Ca2MoF8 (C2/m), at 300 K
functional: r²SCAN+U
ω at 50% κph accumulation (100 nm grains): 61 1/cm
ω at 90% κph accumulation (100 nm grains): 258 1/cm

MgSc2SnO6 (R3), at 300 K
functional: r2SCAN meta-GGA
ω at 50% κph accumulation (100 nm grains): 98 1/cm
ω at 90% κph accumulation (100 nm grains): 261 1/cm